[DFT (r2SCAN)] N-on-O substitution close to the Al2O3/GaN(0001) heterointerface, 2.7 Å into the amorphous Al2O3 from interface 1, the Ga face, (0001), of GaN against Al2O3, at a site bonded to 3 Al, Fermi level at the VBM of GaN, against N2 molecules and O2 molecules (remark: one site in one model; not checked against measurements): formation energy (charge 0) = 4.91 eV, formation energy (charge -1) = 5.86 eV
[DFT (r2SCAN)] Ag impurity in the Σ = 7 (0001) twist grain boundary of hcp ruthenium, boundary loaded with 0.75 solute atoms per nm² (remark: this method missed its lab check): segregation energy from its most stable site in bulk Ru (negative if bound) (most stable site) = -0.76 eV
[DD-r²SCAN] ferroelectric orthorhombic HfO2, F_O-Mg_Hf pair, lowest-energy structure taken separately for each charge (remark: not checked against measurements): lowest principal value of the elastic dipole (positive if it expands the crystal) (charge -1, Fermi level at the valence band top) = -1.6 eV, middle principal value of the elastic dipole (positive if it expands the crystal) (charge -1, Fermi level at the valence band top) = 1.4 eV, highest principal value of the elastic dipole (positive if it expands the crystal) (charge -1, Fermi level at the valence band top) = 3.5 eV
[PBE0-D3(BJ)//ωB97X-D3(BJ)] product complex of the vapor-phase ligand redistribution TaHI4 + AlH3 → TaH2I3 + AlH2I, singlet state (remark: not checked against measurements): enthalpy at 298 K relative to the separated reactants = -142.8 kJ/mol
[ωB97M-V/SMD//B3LYP-D4 with no outer waters] reaction of [Ir(H2O)6]³⁺ with C3H4N2 in water to yield [Ir(C3H4N2)(H2O)5]³⁺ and H2O, ligand, in any protonation state: imidazole (remark: this method missed its lab check; the method's mean absolute error on like measurements is 9.3 log units): log10 of the binding constant at 25 °C = 14.7, standard Gibbs energy of reaction at 25 °C = -83.7 kJ/mol
[DFT (r2SCAN)] hexagonal La2O3 [P-3m1], Si_La, total magnetic moment 0 μB for q = +1 and 1 μB for q = 0 (remark: one charge is never the lowest (negative U); depends on the cell's size; such energies were too low in their lab check): vertical photoionization energy (electron release from charge 0) = 1.22 eV
[HSE06 ΔSCF on r²SCAN geometries] amorphous Ga-Zn oxide (Ga:Zn = 1:5), Ga atom (with a share of the trapped electrons; neighbours O at 1.91, 1.93 and 1.94 Å; nearest metal Zn at 2.54 Å; 1.44 Å from the defect) at an O vacancy with one H 2.1 Å away (charge -1; as H on metal; the missing O was bonded to 1 Ga and 2 Zn; the metals nearest to the vacant site are Ga at 1.4 Å, Zn at 1.7 Å, Zn at 1.7 Å, Zn at 2.9 Å and Ga at 3.2 Å) (remark: not checked against measurements; a learned potential made the glass; metals trap two of the electrons, and in HSE06 such forms are almost never as stable as charge +1; without the cell's charged background, about 0.2 eV higher per unit of positive charge): core-level Ga 2p binding-energy shift (relative to its element's mean in the defect-free film) = -0.40 eV
[DFT-PBEsol] single Ta atom adsorbed on Re(0001) (remark: the same calculation in r2SCAN+rVV10 missed its lab check on barriers): hopping diffusion barrier in the easiest direction = 0.240 eV
[DFT (r2SCAN)] amorphous gallium zinc oxide with an atomic Ga:Zn ratio of 1:2, Zn atom (neighbours O at 1.96, 1.99, 2.04 and 2.17 Å; nearest metal Zn at 3.00 Å; 2.27 Å from the defect) at interstitial H (charge +1; as a hydroxyl; nearest metals Zn at 2.3 Å, Zn at 2.5 Å, Ga at 2.6 Å, Zn at 2.8 Å and Zn at 2.9 Å) (remark: not checked against measurements; a learned potential made the glass; without the cell's charged background, about 0.2 eV higher per unit of positive charge; with the core hole its sign may differ): initial-state Zn 1s binding-energy shift (relative to its element's mean in the defect-free film) = 0.16 eV, initial-state Zn 1s binding-energy shift (relative to the same atom without the defect) = 0.72 eV
[RPBE on rescaled r²SCAN geometries] Ti2CN [I41/amd], interstitial boron (B_i) diffusion (remark: not checked against measurements): migration barrier for diffusion in three dimensions (without zero-point energy) = 1.20 eV, migration barrier for diffusion in three dimensions (with zero-point energy from r2SCAN) = 1.19 eV
[DFT (r2SCAN)] a-InGaZnO (In:Ga:Zn = 2:1:2), O atom (bonded to 1 In, 1 Ga and 1 Zn; 2.46 Å from the defect) at interstitial H (charge +1; as a hydroxyl; nearest metals Zn at 2.3 Å, Ga at 2.5 Å, Zn at 2.5 Å, In at 2.7 Å and Ga at 2.9 Å) (remark: such values missed their lab check; a learned potential made the glass): quadrupole coupling C_Q of ¹⁷O = 5.41 MHz, field-gradient asymmetry η = 0.54
[RPBE on r²SCAN geometries] HfN [Fm-3m], Sn in solid solution, element-rich limits at μ_i = μ_i(pure element) or where a vacancy formation energy reaches zero, other compounds neglected (remark: the same calculation in r2SCAN missed its lab check): equilibrium activation energy of diffusion by Hf vacancies, from its most stable site (Hf-rich) = 4.09 eV, equilibrium activation energy of diffusion by N vacancies, from its most stable site (Hf-rich) = 4.06 eV, equilibrium activation energy of diffusion by Hf vacancies, from its most stable site (N-rich) = 3.33 eV, equilibrium activation energy of diffusion by N vacancies, from its most stable site (N-rich) = 6.36 eV
[rev-vdW-DF2] clean Ta(110), ordered monolayer of the phosphonic acid C6H6F9O3P (R-PO(OH)2 → RPO3H* + ½ H2, R = 1H,1H,2H,2H-perfluorohexyl), surface density 3.26 molecules per nm², 1 in each cell: number of gauche bonds in the tails = 0 per cell, mean number of bonds to the surface = 4 per molecule, mean bond length from the molecule's O to the surface's Ta = 2.32 Å
[rev-vdW-DF2] 4-atom Nb cluster on β-Si3N4(10-10) with 4.5 NH2 and 4.5 NH per nm², prior to any reaction with the substrate (remark: the same calculation in r2SCAN+rVV10 missed its lab check; may include a change of the surface itself; rests on an intact structure that is metastable against reacting with the surface; the flat form isn't level): energy of the heaped or upright form less the flat-lying form = -0.44 eV
[RPBE//rev-vdW-DF2] reaction 1/2 [ScCl3]2(g) + 5/4 Si2H6(g) → ScSi(s) + 3/2 SiCl2(g) + 15/4 H2(g) (remark: this method missed its lab check, putting depositions too far uphill): electronic reaction energy = 3.29 eV, reaction free energy with each gas at 1 bar (200 °C) = 1.20 eV, reaction free energy with each gas at 1 bar (300 °C) = 0.81 eV, reaction free energy with each gas at 1 bar (400 °C) = 0.42 eV
[DFT (r2SCAN)] AlAs, Be_Al, charge -1, atom: Al with 4 As at 2.45 to 2.48 Å, 4.0 Å from the defect: Bader charge of Al (ground state) = 1.98 e, change in the Bader charge of Al (from the perfect crystal) = -0.01 e
[RPBE on rescaled r²SCAN geometries] Ta2N [P-3m1], isolated [10-10] nanowire with a diameter of 0.62 nm, made, 12-atom Ta8N4 repeat unit (remark: not checked against measurements): excess energy over the bulk crystal (0 K) = 1.607 eV/atom, excess energy per nominal surface area (0 K) = 2.93 J/m²
[hybrid DFT (HSE06)] ordered Ga0.125Al0.875N [Cm], Pt_i, atomically ordered alloy (remark: a further charge may be stable; a lower state may be missing; this method missed its lab check): highest stable charge = 4 e, lowest stable charge = -2 e
[RPBE//r²SCAN+rVV10] 6-coordinate surface site on α-AlF3(01-12), reaction Al(NH3)2* + 3 F* → Al vacancy + AlF3(NH3)2(g) at a top Al atom (originally bonded to 6 F), cell area 1.92 nm² (remark: not checked against measurements; a state may be metastable): desorption energy of the etch product = 2.46 eV
[DFT (r2SCAN)] tungstenite (WS2) [P63/mmc], N_S-V_S pair, 2H polytype, at the measured lattice, charge +1, C3v symmetry, atom: the defect's N, with 3 W as neighbours: single-atom (Einstein) wavenumber (stiffest axis, with all other atoms held) = 732 cm-1, single-atom (Einstein) wavenumber (middle axis, with all other atoms held) = 728 cm-1, single-atom (Einstein) wavenumber (softest axis, with all other atoms held) = 454 cm-1
[ωB97X-D3(BJ)] TS of the ligand exchange TaH3F2(g) + SiH4(g) → TaH4F(g) + SiH3F(g), via the spin-singlet route: Si-F distance (forming bond) = 1.87 Å, Si-F Mayer bond order (forming bond) = 0.58
[HSE06 on r²SCAN geometries] amorphous In-Ga-Zn oxide (In:Ga:Zn = 10:1:1), Zn atom (bonded to 5 O; 3.24 Å from the defect) at interstitial H (charge -1; as a hydroxyl; nearest metals Ga at 2.4 Å, In at 2.6 Å, In at 2.7 Å, In at 2.7 Å and In at 3.2 Å) (remark: such values missed their lab check; a learned potential made the glass; metals trap two of the electrons, and in HSE06 such forms are almost never as stable as charge +1; includes a lasting rearrangement of the glass): quadrupole coupling C_Q of ⁶⁷Zn = 33.0 MHz
[rev-vdW-DF2] α-cristobalite SiO2(101) with 4.9 single silanols per nm², band of the O-H stretch of OH bonded to Si (2 modes per cell) at the reacting site after the step O-HfBr3* + H2O → O-HfBr2(OH)* + HBr (earlier: HfBr4 binds at O-H and loses Br as HBr), 1.6 nm² cell (remark: not checked against measurements; the product may have lower forms): infrared intensity (per cell, field normal to the surface) = 12 km/mol
[LAK on r²SCAN geometries] amorphous gallium zinc oxide with an atomic Ga:Zn ratio of 5:1, O atom (bonded to 2 Ga and 1 Zn; 3.01 Å from the defect) at an O vacancy with one H 2.2 Å away (charge -1; as H on metal; the missing O was bonded to 2 Ga and 1 Zn; the metals nearest to the vacant site are Ga at 1.6 Å, Ga at 1.7 Å, Zn at 2.4 Å, Ga at 3.0 Å and Ga at 3.1 Å) (remark: such values missed their lab check; a learned potential made the glass; metals trap two of the electrons): quadrupole coupling C_Q of ¹⁷O = 4.90 MHz
[PBEsol on HSE06 geometries] β-Ga2O3, Bi_Ga, charge +1, spin 1/2, on the Ga site with 6 O at a mean 2.00 Å, about Cs symmetry, nucleus: O with 3 Ga at 1.89 to 2.12 Å and 1 Bi at 2.25 Å, 2.25 Å from the atom with the most spin, mean of 2 alike: isotropic ¹⁷O hyperfine coupling a = -40.9 MHz, axial ¹⁷O hyperfine coupling b (A∥ = a + 2b) = -13.7 MHz, quadrupole coupling eQVzz/h of ¹⁷O = -1.96 MHz, net spin on the atom (in its Voronoi cell) = 0.086 electrons
[DFT (r2SCAN)] amorphous indium gallium oxide with an atomic In:Ga ratio of 1:5, 60 Ga atoms, defect-free, melt-quenched sample 5 (remark: not checked against measurements; a learned potential made the glass): standard deviation over atoms of the initial-state Ga 1s shift = 0.22 eV, lowest initial-state Ga 1s binding-energy shift (relative to their mean) = -0.42 eV, highest initial-state Ga 1s binding-energy shift (relative to their mean) = 0.71 eV
[rev-vdW-DF2] Hf_1 on monolayer WSe2 (remark: the same calculation in r2SCAN+rVV10 missed its lab check on metal adatoms; the adatom is metastable, as it's lower once it enters or rearranges the surface): adsorption energy from the free atom (negative if bound) = -1.768 eV
[hybrid DFT (HSE06)] zinc-blende GaAs [F-43m], Si on Ga's site next to a vacancy of As, charge +1, spin 1/2, about Cs symmetry, nucleus: As with 4 Ga at 2.45 to 2.46 Å, 6.18 Å from the atom with the most spin, mean of 2 alike (remark: this charge is never the stable one): quadrupole coupling eQVzz/h of ⁷⁵As = 9.84 MHz, field-gradient asymmetry η = 0.66, net spin on the atom (in its Voronoi cell) = 0.016 electrons, net s spin on the atom (in its PAW sphere) = 0.001 electrons, net p spin on the atom (in its PAW sphere) = 0.008 electrons
[r²SCAN+rVV10//rev-vdW-DF2] reaction Ti(CH3NCH2)(N(CH3)2)Cl2* → Ti(N(CH3)2)Cl2* + CH3NCH2* on Si/Ti-terminated Ti5Si3(0001) (remark: this method puts whole depositions too far uphill; run without spin, with rev-vdW-DF2's change with spin added; the program warned about an electronic state): reaction energy (each species adsorbed separately) = -1.10 eV
[r²SCAN on r²SCAN+rVV10 geometries] a free-standing (011) film of 8 cation layers cut from polar orthorhombic (Pca21) ZrO2, polar axis c, with 3 H2O taken up on each face and 1 × (H⁺ taken off on the positive face and H⁺ added on the negative face) per 38 Å² cell (remark: not checked against measurements; the bare film is only metastable): energy change from the bare film (per cell, taking up H2O, negative if favorable) = -8.788 eV
[ωB97M-V/SMD//B3LYP-D4] intermediate in the aqueous cleavage of the Hf-O bond of HfF3-OHf(OH)3 (a cluster model of HfO2) by HF with H3O⁺, 3 further explicit waters, etchant at 1 mol/L, its parts already together, a path on which the metal first binds the new group; at this point: with the bond whole and a new group other than water on the metal: Hf-O Wiberg bond order (bond to the leaving group) = 0.45, intrinsic atomic orbital charge on the central Hf = 1.90 e, intrinsic atomic orbital charge on the leaving O = -0.81 e
[PBEsol on r²SCAN geometries] AlTi2N [P63/mmc], scandium diffusion by exchange with a vacancy, substitutional on the Al site, paired with V_Al (remark: not checked against measurements; an upper bound; activation energies built on it missed their lab check): migration barrier (within the (001) plane) = 0.77 eV, top of the highest hop in which the guest moves (above the lowest guest-vacancy pair) = 0.37 eV